When a beryllium interstitial defect in Si (silicon) (charge +1, spin 1/2, about D3d symmetry, nucleus: Si with 4 Si at 2.35 to 2.36 Å, 5.25 Å from the atom with the most spin, mean of 6 alike) is calculated with DD-PBE0 on HSE06 geometries (remark: the isotropic part lacks core polarization), the isotropic hyperfine interaction with the ²⁹Si nucleus is -9.52 MHz and the anisotropic part b of the silicon-29 hyperfine interaction (where A∥ = a + 2b) is -0.33 MHz.
We ran DD-PBE0 on HSE06 geometries on a platinum interstitial defect in 4H-silicon carbide (4H polytype, charge +1, spin 1/2, about C1 symmetry, nucleus: Si with 4 C at 1.85 to 1.93 Å and 1 Pt at 2.53 Å, 1.87 Å from the atom with the most spin) (remark: the isotropic part lacks core polarization) and found that its isotropic hyperfine interaction with the ²⁹Si nucleus is 13.3 MHz and its anisotropic part b of the silicon-29 hyperfine interaction (where A∥ = a + 2b) is 0.73 MHz.